crystal  symmetry  case  method  remark  result  measured
Ga<sub>7</sub>NP<sub>2</sub>As<sub>4</sub>  P1  neutral V<sub>Ga</sub> (site 4 of 7), 28 atoms per supercell  r2SCAN  -  average outward displacement of the defect's nearest neighbors -0.251 angstrom; maximum host-atom displacement Δr<sub>max</sub> 0.740 angstrom  -
Ti2NbRu3  P4/mmm  (110) surface, 8.7 Å film  r2SCAN+SOC  -  calculated E<sub>g</sub> 0.00 eV  -
ZrIr<sub>2</sub>In  I4/mmm  -  HSE06  -  electronic DOS in a window of about ±0.4 eV centered on the Fermi energy 0.185 states/eV per atom  -
CaIr2Sn2  P4/nmm  neutral Sn-on-Ir antisite (5-fold site), 30-atom cell, from the pure elements  r2SCAN+SOC  doubtful: it includes the strain energy of another functional's geometry  defect formation enthalpy ΔH<sub>f</sub> 1.39 eV  -
hcp elemental silver  P6<sub>3</sub>/mmc  -  HSE03  -  calculated E<sub>g</sub> 0.00 eV  Ag (Fm-3m): band gap = 0 eV (a metal, no gap)
Ti<sub>6</sub>PdBi  Pm-3  Sb<sub>Bi</sub>, on 1 of 4 sublattice sites  r2SCAN+SOC  -  electronic DOS in a window of about ±0.4 eV centered on the Fermi energy 1.028 states/eV per atom  -
(100) PtPd<sub>6</sub>Au<sub>2</sub> surface  C2/m  d<sub>slab</sub> = 16.7 Å  r2SCAN  -  surface energy γ 1.62 J/m^2  -
LaAuIn<sub>3</sub>  Fmm2  -  BEEF-vdW  -  electronic DOS in a window of about ±0.4 eV centered on the Fermi energy 0.469 states/eV per atom  -
RhCo2Al4  R-3m  (10-11) surface, 10.4 Å film  r2SCAN  -  electronic DOS in a window of about ±0.2 eV centered on the Fermi energy 0.498 states/eV per atom; spin polarization P close to the Fermi level -24.02 %; largest local spin magnetic moment μ<sub>spin</sub> 1.425 Bohr magnetons  -
NbWV<sub>2</sub>S<sub>8</sub>  P3m1  neutral O<sub>i</sub>, 36-atom cell, chemical potentials of the pure elements  HSE06+D3(BJ)  doubtful: it includes the strain energy of another functional's geometry  defect formation enthalpy ΔH<sub>f</sub> -0.10 eV  -
(100) AuIn<sub>8</sub> surface  I4/mmm  d<sub>slab</sub> = 9.8 Å  HSE06  -  calculated E<sub>g</sub> 0.00 eV  -
(100) LaCu<sub>2</sub>P<sub>2</sub> surface  I4/mmm  d<sub>slab</sub> = 3.9 Å  r2SCAN+SOC  doubtful  vacuum work function 3.71 eV  -
Ga<sub>3</sub>AlP<sub>2</sub>Sb<sub>2</sub>  C2  neutral V<sub>Al</sub>, 32 atoms per supercell  HSE06  -  calculated widest band gap in the vicinity of the Fermi level 0.716 eV; calculated electronic gap between occupied and empty levels 0.000 eV  -
W<sub>2</sub>TiMoTe<sub>8</sub>  P1  neutral Te<sub>W</sub>, 24-atom cell, chemical potentials of the pure elements  r2SCAN+rVV10  -  defect formation enthalpy ΔH<sub>f</sub> 2.52 eV  -
La<sub>3</sub>Ga<sub>2</sub>Ge<sub>4</sub>  C2/m  -  PBEsol  -  bulk modulus B 71 GPa  -
YPd5Ga  P4/mmm  neutral Ga interstitial, 28-atom cell, from the pure elements  optB88-vdW  doubtful: it includes the strain energy of another functional's geometry  defect formation enthalpy ΔH<sub>f</sub> -1.40 eV  -
MgHg<sub>2</sub>S<sub>3</sub>  Imm2  -  HSE06  -  calculated widest band gap in the vicinity of the Fermi level 1.507 eV; calculated electronic gap between occupied and empty levels 1.507 eV  -
BaNi<sub>2</sub>Si  R-3m  -  HSE06  -  calculated E<sub>g</sub> 0.00 eV  -
Bi<sub>3</sub>SbP<sub>4</sub>S<sub>4</sub>  P1  -  vdW-DF-cx  doubtful: it includes the strain energy of another functional's geometry  mixing energy relative to SbPS and BiPS in the P1 structure 3.398 meV/atom  -
SrNi4In2  I4/mcm  -  vdW-DF-cx  -  electronic DOS in a window of about ±0.4 eV centered on the Fermi energy 0.941 states/eV per atom  -
Pd<sub>2</sub>Au<sub>2</sub>Al  I4/mmm  -  HISS  -  calculated E<sub>g</sub> 0.00 eV  -
TiNbMo  P3m1  Mn<sub>Mo</sub>, on 1 of 9 sublattice sites  vdW-DF2  doubtful: it includes the strain energy of another functional's geometry  substitution energy 0.15 eV  -
Ba<sub>8</sub>Pt<sub>2</sub>Pd<sub>3</sub>  C2/m  neutral V<sub>Pd</sub> (site 1 of 2), 26 atoms per supercell  optB88-vdW  -  electronic DOS in a window of about ±0.4 eV centered on the Fermi energy 0.552 states/eV per atom  -
MnNi<sub>2</sub>Al<sub>3</sub>  -  film, in (110) orientation,, ≈8-Å-thick layer  r2SCAN  -  calculated E<sub>g</sub> 0.00 eV  -